Computed values

GaNiRhZr [F$\bar{4}$3m] was studied in HSE06, where its calculated E$_g$ equals 0.0 eV.
S$_4$Se$_2$Zr$_3$ [P3m1] was studied in GW (G₀W₀@HSE06), where its calculated E$_g$ equals 1.6 eV.